DFT results

We ran r2SCAN with HSE06 band edges on Pr replacing Pb in trigonal PbAs₂O₆ [No. 162] (at the chemical potential limit most favorable to the defect) and found that its formation energy with Fermi level in mid gap is 0.80 eV.

When N on O's site in YBO2Se [Cmc21] (site 4a at 0 0.03 0.08, in the growth that favours it most) is calculated with r2SCAN with HSE06 band edges, the formation energy with Fermi level in mid gap is 0.90 eV.

When the point defect Mg_Ga in SrGa2Si2O8 [C2/c] (8f site at (0.13, 0.07, 0.88), most favorable growth conditions for the defect) is calculated with r2SCAN with HSE06 band edges (remark: further charges may be stable), the formation energy with Fermi level in mid gap is 0.99 eV.

We ran r2SCAN with HSE06 band edges on the point defect La_Ba in Ba3In2O6 [I4/mmm] (Wyck. 2a, frac. coords. 0 0 0, most defect-favoring growth limit) (remark: further charges may be stable; Its formation energy is below zero at every Fermi level, so either the crystal takes up this defect in bulk, or a competing phase that would limit it isn't listed) and found that its formation energy with Fermi level in mid gap is -1.25 eV.

We ran r2SCAN with HSE06 band edges on the point defect Al_i in Mg3Al14O24 [Cm] (in the growth limit that most favours this defect) (remark: further charges may be stable) and found that its formation energy with Fermi level in mid gap is -2.21 eV.

We ran r2SCAN with HSE06 band edges on Nb on Sc's site in Sc11Nb3O24 [P1] (site 1a at 0.18 0.36 0.88, in the growth that favours it most) (remark: further charges may be stable) and found that its formation energy with Fermi level in mid gap is -2.33 eV.

When the point defect Fe_Mg in ilmenite-type magnesium metagermanate [R-3] (in the growth limit that most favours this defect) is calculated with r2SCAN with HSE06 band edges, the formation energy with Fermi level in mid gap is -0.13 eV.

When W on Nb's site in Mg4Nb2O9 [P-3c1] (in the growth that favours it most) is calculated with r2SCAN with HSE06 band edges, the formation energy with Fermi level in mid gap is -0.82 eV.

We ran r2SCAN with HSE06 band edges on Al on Sn's site in SrSnO3 [Imma] (in the growth that favours it most) (remark: further charges may be stable; The perfect crystal gains by a distortion that a defect or a carrier set off in another calculation, so it is probably unstable at 0 K, and these numbers are for the undistorted form) and found that its formation energy with Fermi level in mid gap is 1.08 eV.

We ran r2SCAN with HSE06 band edges on the point defect v_H in calcium hydroxychloride [P63mc] (in the growth limit that most favours this defect) and found that its formation energy with Fermi level in mid gap is 0.76 eV.

When Mo on V's site in AlV3O9 [C2/c] (site 8f at 0.12 0.1 0.18, in the growth that favours it most) is calculated with r2SCAN with HSE06 band edges, the formation energy with Fermi level in mid gap is -0.12 eV.

When La on Ba's site in Ba4RhSbO8 [Cmmm] (site 4i at 0 0.35 0, in the growth that favours it most) is calculated with r2SCAN with HSE06 band edges (remark: further charges may be stable), the formation energy with Fermi level in mid gap is 0.83 eV.

We ran r2SCAN with HSE06 band edges on the point defect v_O in Cd5OS4 [I-4m2] (in the growth limit that most favours this defect) (remark: further charges may be stable) and found that its formation energy with Fermi level in mid gap is -0.63 eV.

We ran r2SCAN with HSE06 band edges on the point defect Al_Ti in rubidium titanyl phosphate [Pna21] (Wyck. 4a, frac. coords. 0.25 0.76 0.82, most defect-favoring growth limit) and found that its formation energy with Fermi level in mid gap is 0.50 eV.

When the point defect K_Ba in BaZn2O3 [Immm] (in the growth limit that most favours this defect) is calculated with r2SCAN with HSE06 band edges (remark: further charges may be stable), the formation energy with Fermi level in mid gap is -0.36 eV.

When the point defect Mn_In in InAlN2 [Pna21] (in equilibrium with the host's decomposition products) is calculated with r2SCAN with HSE06 band edges, the formation energy with Fermi level in mid gap is 1.30 eV.